With HSE06 on r2SCAN geometries, we obtain for an O atom (bonded to 1 Ga and 2 Zn; 2.90 Å from the defect) at an O vacancy holding one H (charge +1; as H on metal; the missing O was bonded to 1 In and 2 Ga; nearest metals Ga at 1.8 Å, Ga at 1.9 Å, In at 2.4 Å, Ga at 3.2 Å and Ga at 3.5 Å) in amorphous In-Ga-Zn oxide (In:Ga:Zn = 1:4:1) (remark: such values missed their lab check; a learned potential made the glass) a ¹⁷O quadrupolar coupling constant C_Q of 5.54 MHz.
With LAK on r2SCAN geometries, we obtain for an O atom (bonded to 2 In and 1 Ga; 2.89 Å from the defect) at interstitial H (charge -1; as H on metal; nearest metals Ga at 1.7 Å, In at 1.9 Å, Ga at 3.1 Å, Ga at 3.2 Å and In at 3.2 Å) in amorphous ternary oxide containing indium and gallium in a mole ratio of 1 to 2 (remark: such values missed their lab check; a learned potential made the glass; usually not the lowest form at this charge; includes a lasting rearrangement of the glass) a ¹⁷O quadrupolar coupling constant C_Q of 3.62 MHz.